First-principles data

Formula & Space group & System & Theory & Result \\
\hline
double perovskite Sr$_2$CoNbO$_6$ & Fm$\bar{3}$m & calculated at 600 K & r2SCAN+U & phonon frequency below which 50% of the heat is carried 135 cm^-1; phonon frequency below which 90% of the heat is carried 389 cm^-1 \\
LaAu$_2$Al$_3$ & P6/mmm & - & DFT-r2SCAN & magnitude of e²qQ/h at the Au site 234 MHz; position of the highest-frequency peak in the gold NQR spectrum 117 MHz \\
Sc4PtAgAu2 & R-3m & - & DFT-r2SCAN & magnitude of e²qQ/h at the Au site 34.6 MHz; position of the highest-frequency peak in the gold NQR spectrum 17.3 MHz \\
Ti$_3$Ir$_2$Zn & P$\bar{3}$m1 & iridium-193 Mössbauer spectra & DFT-r2SCAN & Ir quadrupole splitting 1.24 mm/s; main component V$_{zz}$ of the EFG tensor at Ir 8.02 ×10²¹ V/m²; EFG asymmetry parameter η at the Ir site 0.00 \\
HfTa2Te6 & C2/m & - & r2SCAN+rVV10 & elastic stiffness constant C$_{15}$ 2.5 GPa; elastic stiffness constant C$_{25}$ 4.2 GPa \\
Ta$_6$Fe$_5$Rh & Immm & - & r2SCAN with spin–orbit coupling & orbital magnetic moment of rhodium with spins along c 0.020 μ_B; Rh orbital moment for magnetization along the b axis 0.017 μ_B \\
tavorite Fe(SO$_4$)F & C2/c & calculated at 300 K & r2SCAN+U & intragrain lattice thermal conductivity along a for a grain size of 100 nm 5.1 W/(m·K); κ$_L$ ∥ b (within one 100 nm grain) 1.9 W/(m·K); intragrain lattice thermal conductivity along c for a grain size of 100 nm 4.5 W/(m·K) \\
Na$_4$CrIr$_3$S$_8$ & R$\bar{3}$m & - & DFT-r2SCAN & main component V$_{zz}$ of the EFG tensor at Ir 8.49 ×10²¹ V/m²; EFG asymmetry parameter η at the Ir site 0.95 \\